crystal	symmetry	case	functional	median free path of the heat carriers [nm]	median group velocity v_g of the heat carriers [km/s]	median lifetime of the phonons responsible for heat conduction [ps]
RhLa6O12	R-3, No. 148	absolute temperature 600 K	r2SCAN	25	2.7	7.3
Ti4GeSi7	P-1, No. 2	absolute temperature 300 K	r2SCAN	47	4.2	11
Ca2ZrTiO6	P21/c	at 300 K	r2SCAN	16	3.7	4.0
Mo2PrTlO8	P4/nnc, No. 126	absolute temperature 300 K	r2SCAN	2.7	1.5	1.7
Ca2P2Se6	R-3, No. 148	absolute temperature 600 K	r2SCAN+rVV10	13	1.8	6.1
CoCs2S2	Ibam, No. 72	absolute temperature 300 K	r2SCAN+rVV10	15	1.7	6.8
V4Cs2O9	P42/m, No. 84	absolute temperature 600 K	r2SCAN+U	1.2	1.8	0.69
NpOCl4	I4/m	at 300 K	r2SCAN+rVV10	13	4.3	3.0
RhBiO3	R3c, No. 161	absolute temperature 300 K	r2SCAN	89	2.4	34
Ba3Sn2O7	I4/mmm	at 300 K	r2SCAN	35	2.9	12
orthorhombic LaInO3	Pnma	at 600 K	r2SCAN	16	2.6	4.9
TiNa4O4	P-1, No. 2	absolute temperature 600 K	r2SCAN	8.9	3.2	2.5
GaSbO4	P21/c	at 300 K	r2SCAN	46	3.8	11
CrAlGa2O6	R3, No. 146	absolute temperature 600 K	r2SCAN+U	31	4.5	5.8
MnBO3	C2/c, No. 15	absolute temperature 300 K	r2SCAN+U	23	4.0	5.5
Zn2SiS4	I-42m, No. 121	absolute temperature 300 K	r2SCAN	180	2.8	48
spinel MgLu2Se4	-	absolute temperature 300 K	r2SCAN+rVV10	140	1.9	57
perovskite-type Ta2CuO6	Pmmm, No. 47	absolute temperature 300 K	r2SCAN	29	3.3	8.2
Nb2Mg3O8	Cmce, No. 64	absolute temperature 300 K	r2SCAN	55	3.7	14
CuCoGeS4	Imma	at 300 K	r2SCAN	150	3.4	35
ZnMnF6	R-3	at 300 K	r2SCAN+U	18	3.1	6.7
olivine-type Ca2GeS4	-	absolute temperature 600 K	r2SCAN+rVV10	19	2.3	6.8
Ag2Sc2GeO6	C2/m	at 300 K	r2SCAN	39	3.8	12
Sr3BaSb2O	I4mm, No. 107	absolute temperature 300 K	r2SCAN+rVV10	25	2.0	11
BiLu3O3	C2/m, No. 12	absolute temperature 300 K	r2SCAN	6.7	1.8	4.7
Al2ZnTe2Se2	P1, No. 1	absolute temperature 600 K	r2SCAN+rVV10	51	2.2	21
Cu2AsO4Cl	P21/m, No. 11	absolute temperature 300 K	r2SCAN	20	2.5	7.4
La2BaO4	Fd-3m, No. 227	absolute temperature 600 K	r2SCAN	45	2.2	15
Pd7Se4	P21212, No. 18	absolute temperature 300 K	r2SCAN	15	1.7	7.3
CoBa2F6	P-1, No. 2	absolute temperature 300 K	r2SCAN+U	7.2	2.1	3.6
PdZn2O4	P4122, No. 91	absolute temperature 600 K	r2SCAN	110	3.1	27
GaInCoO4	Imma, No. 74	absolute temperature 300 K	r2SCAN+U	180	3.4	46